Simulation summary

Formula & Space group & System & Functional & Atomic volume [Å3/atom] \\
\hline
MgFePt$_{2}$ & P4/mmm, No. 123 & biaxial ε$_{∥}$ = +1%, (001) plane & DFT-HSE06 & 15.1 \\